CuGaGeTe₄ (No. 82)
functional: r2SCAN's bands fitted to HSE06's (with spin-orbit coupling)
bandgap of the input band structure (HSE06 with SOC): 0.65 eV

Nb₂S₉ (No. 2)
functional: r2SCAN's bands fitted to HSE06's (with spin-orbit coupling)
bandgap of the input band structure (HSE06 with SOC): 2.04 eV

NaSb3O4Br2 (Amm2)
functional: r2SCAN's bands fitted to HSE06's (with spin-orbit coupling)
bandgap of the input band structure (HSE06 with SOC): 2.34 eV

K₂PtO₂ (No. 71)
functional: r2SCAN's bands fitted to HSE06's (with spin-orbit coupling)
bandgap of the input band structure (HSE06 with SOC): 2.76 eV

TlBiSe₂ (No. 166)
functional: r2SCAN's bands fitted to HSE06's (with spin-orbit coupling)
bandgap of the input band structure (HSE06 with SOC): 0.17 eV

Cs₂SnF₆ (No. 164)
functional: r2SCAN's bands fitted to HSE06's (with spin-orbit coupling)
bandgap of the input band structure (HSE06 with SOC): 7.98 eV

alpha-As₂Te₃ (No. 12)
functional: r2SCAN's bands fitted to HSE06's (with spin-orbit coupling)
bandgap of the input band structure (HSE06 with SOC): 0.58 eV

Y₂TeSe₂ (No. 71)
functional: r2SCAN's bands fitted to HSE06's (with spin-orbit coupling)
bandgap of the input band structure (HSE06 with SOC): 2.04 eV

chalcopyrite LiAlTe₂
functional: r2SCAN's bands fitted to HSE06's (with spin-orbit coupling)
bandgap of the input band structure (HSE06 with SOC): 2.70 eV

Zn₂GaO₂N (No. 36)
functional: r2SCAN's bands fitted to HSE06's (with spin-orbit coupling)
bandgap of the input band structure (HSE06 with SOC): 2.61 eV

Cd₄Te₃Se (No. 215)
functional: r2SCAN's bands fitted to HSE06's (with spin-orbit coupling)
bandgap of the input band structure (HSE06 with SOC): 1.17 eV

zinc-blende AlP (F-43m)
functional: r2SCAN's bands fitted to HSE06's (with spin-orbit coupling)
bandgap of the input band structure (HSE06 with SOC): 2.26 eV

AgScO₂ (No. 194), temperature: 300, bands: hse06, carriers: holes, doping: 19
functional: r2SCAN's bands fitted to HSE06's (with spin-orbit coupling)
bandgap of the input band structure (HSE06 with SOC): 3.53 eV

AgCuInGaTe₄ (No. 82)
functional: r2SCAN's bands fitted to HSE06's (with spin-orbit coupling)
bandgap of the input band structure (HSE06 with SOC): 1.07 eV

SrSc₂S₄ (No. 62)
functional: r2SCAN's bands fitted to HSE06's (with spin-orbit coupling)
bandgap of the input band structure (HSE06 with SOC): 2.28 eV

Na₂AgP (No. 63)
functional: r2SCAN's bands fitted to HSE06's (with spin-orbit coupling)
bandgap of the input band structure (HSE06 with SOC): 1.25 eV